First-principles data

Crystal; Theory; Interfacial work of separation [J/m^2]; Minimum interfacial distance [angstrom]; Interface dipole potential [eV]
cubic Rb2Te(110) with a tetragonal PbTiO3(100) overlayer; r2SCAN+rVV10; 0.72; 2.69; 1.90